First-principles data

At the DFT-r2SCAN level, the boron–copper complex (B(Si)–Cu(i)) in alpha-quartz silicon dioxide [P3221, No. 154] (charge +1, C1 symmetry) shows a mean distance from B to 2 O neighbours (for the defect's B) of 1.400 Å and a net spin moment of 1 μB.